CsScSSe [R3m] / PET-OMAD-S (machine-learned potential) / C44 25.12 GPa / Poisson's ratio (Voigt–Reuss–Hill average) 0.255 / longitudinal acoustic velocity (polycrystalline average) 4.211 km s⁻¹ / S-wave velocity of the polycrystalline material 2.414 km s⁻¹ / Debye temperature (elastic) 268.1 K
CaSnSe2 [R-3m, rhombohedral] / PET-OMat-S (machine-learned potential) / C44 38.13 GPa / Poisson's ratio (Voigt–Reuss–Hill average) 0.255 / longitudinal acoustic velocity (polycrystalline average) 4.212 km s⁻¹ / S-wave velocity of the polycrystalline material 2.416 km s⁻¹ / Debye temperature (elastic) 264.2 K